{"formula": "monoclinic HfO2", "sg": "P21/c", "case": "Ti on Hf's site next to a vacancy of O, charge +1, spin 1/2, on the O site with 3 Hf at a mean 2.08 Å, about C1 symmetry, nucleus: O with 2 Hf at 2.00 to 2.10 Å and 1 Ti at 2.11 Å, 2.11 Å from the atom with the most spin", "xc": "r2SCAN on HSE06 geometries", "remark": "in a test radical the isotropic part was over 25% off the all-electron value", "¹⁷O hyperfine coupling (Axx + Ayy + Azz)/3 [MHz]": 1.71, "¹⁷O anisotropic hfi parameter (A∥ − a)/2 [MHz]": -2.61}
{"formula": "α-quartz SiO2", "case": "point defect Ir_Si, charge 0, spin 3/2, about C1 symmetry, nucleus: O with 1 Si at 1.61 Å and 1 Ir at 1.84 Å, 1.84 Å from the atom with the most spin", "xc": "PBEsol on HSE06 geometries", "¹⁷O hyperfine coupling (Axx + Ayy + Azz)/3 [MHz]": -5.19, "¹⁷O anisotropic hfi parameter (A∥ − a)/2 [MHz]": 7.38, "¹⁷O NQCC [MHz]": -4.69, "integrated spin magnetization in the atom's Voronoi volume [electrons]": 0.294}
{"formula": "InGaZnO4", "sg": "P2/m, #10", "case": "N_O-Li_Zn, Ga and Zn ordered in rows, charge -1, spin 1/2, on the O site with 2 Ga and 2 Zn at a mean 2.03 Å, about Cs symmetry, nucleus: O with 2 Ga at 1.85 to 2.09 Å, 1 Zn at 1.95 Å and 1 Li at 1.99 Å, 2.78 Å from the atom with the most spin, mean of 2 alike", "xc": "HSE06", "¹⁷O hyperfine coupling (Axx + Ayy + Azz)/3 [MHz]": -12.5, "¹⁷O anisotropic hfi parameter (A∥ − a)/2 [MHz]": -4.50, "¹⁷O NQCC [MHz]": -3.16, "ηQ": 0.89, "integrated spin magnetization in the atom's Voronoi volume [electrons]": 0.024, "atomic s spin population ρs (PAW sphere) [electrons]": 0.002}
{"formula": "zincite (ZnO)", "case": "v_Zn-F_O, charge +1, spin 1, about Cs symmetry, nucleus: O with 3 Zn at 1.90 Å, 3.43 Å from the atom with the most spin", "xc": "r2SCAN on HSE06 geometries", "remark": "in a test radical the isotropic part was over 25% off the all-electron value", "¹⁷O hyperfine coupling (Axx + Ayy + Azz)/3 [MHz]": -10.7, "¹⁷O anisotropic hfi parameter (A∥ − a)/2 [MHz]": -9.38}
{"formula": "HfZrO4", "sg": "Pc, #7", "case": "point defect N_i, polar orthorhombic phase, Hf and Zr in alternate (001) planes, charge 0, spin 1/2, about C1 symmetry, nucleus: O with 2 Zr at 2.10 to 2.37 Å and 2 Hf at 2.13 to 2.21 Å, 2.64 Å from the atom with the most spin", "xc": "PBEsol on HSE06 geometries", "¹⁷O hyperfine coupling (Axx + Ayy + Azz)/3 [MHz]": -10.4, "¹⁷O anisotropic hfi parameter (A∥ − a)/2 [MHz]": -3.44, "¹⁷O NQCC [MHz]": -1.11, "integrated spin magnetization in the atom's Voronoi volume [electrons]": 0.021}
{"formula": "beta-Ga2O3", "case": "point defect v_Ga, charge -2, spin 1/2, on the Ga site with 4 O at a mean 1.84 Å, about Cs symmetry, nucleus: O with 2 Ga at 1.98 Å, with the most spin", "xc": "DD-PBE0 on HSE06 geometries", "remark": "the state is in doubt", "¹⁷O hyperfine coupling (Axx + Ayy + Azz)/3 [MHz]": -47.7, "¹⁷O anisotropic hfi parameter (A∥ − a)/2 [MHz]": -136, "¹⁷O NQCC [MHz]": -14.8, "integrated spin magnetization in the atom's Voronoi volume [electrons]": 0.937}
{"formula": "Si2N2O", "sg": "Cmc21", "case": "C on N's site next to interstitial H, charge -1, spin 1/2, about C1 symmetry, nucleus: O with 2 Si at 1.60 to 1.64 Å, 2.34 Å from the atom with the most spin", "xc": "DD-PBE0 on HSE06 geometries", "remark": "this charge is never the stable one", "¹⁷O hyperfine coupling (Axx + Ayy + Azz)/3 [MHz]": -42.1, "¹⁷O anisotropic hfi parameter (A∥ − a)/2 [MHz]": -7.72, "¹⁷O NQCC [MHz]": -5.35, "integrated spin magnetization in the atom's Voronoi volume [electrons]": 0.047}
{"formula": "theta-Al2O3", "sg": "C2/m, #12", "case": "point defect v_Al, charge 0, spin 3/2, on the Al site with 4 O at a mean 1.77 Å, about C2 symmetry, nucleus: O with 2 Al at 1.90 Å, with the most spin, mean of 2 alike", "xc": "PBEsol on HSE06 geometries", "remark": "the ground state is unsure", "¹⁷O hyperfine coupling (Axx + Ayy + Azz)/3 [MHz]": -9.67, "¹⁷O anisotropic hfi parameter (A∥ − a)/2 [MHz]": -36.8, "¹⁷O NQCC [MHz]": -12.5, "integrated spin magnetization in the atom's Voronoi volume [electrons]": 0.762}
{"formula": "rutile TiO2", "sg": "P42/mnm, #136", "case": "point defect Cu_Ti, charge 0, spin 3/2, about C1 symmetry, nucleus: O with 2 Ti at 1.88 to 1.93 Å and 1 Cu at 1.99 Å, 1.99 Å from the atom with the most spin, mean of 3 alike", "xc": "PBEsol on HSE06 geometries", "remark": "a lower, rearranged state exists", "¹⁷O hyperfine coupling (Axx + Ayy + Azz)/3 [MHz]": -14.1, "¹⁷O anisotropic hfi parameter (A∥ − a)/2 [MHz]": -6.72, "¹⁷O NQCC [MHz]": -3.37, "integrated spin magnetization in the atom's Voronoi volume [electrons]": 0.150}